First-principles data

Formula, Space group, Functional, Remark, Formation energy per atom [eV atom⁻¹]
Mo3Se4Te2, P-3m1, r2SCAN+rVV10, -, -0.37
ordered AgBTe1.5Se0.5, C2, TPSS, -, 0.17
Ag2HgGeS4, I-42m, r²SCAN, -, -0.31
In2Ga3AlP6, P-4m2, r²SCAN, -, -0.49
V6Pd2CuAu, Amm2, r²SCAN, -, -0.13
ScBiSe, I4/mmm, LDA, doubtful: it includes the strain energy of another functional's geometry, -0.92
ordered Ba0.5Sr0.5La2ZnO5, I422, r²SCAN, -, -3.06
Zn2GeTe4, I-42m, PBEsol+D3(BJ), doubtful: it includes the strain energy of another functional's geometry, -0.10